Simulation summary

Compound	Space group	Functional	Volume per atom [Å^3/atom]
Ti₆CN₅	P3̄m1, No. 164	PET-MAD-S 1.6 (machine-learned potential)	10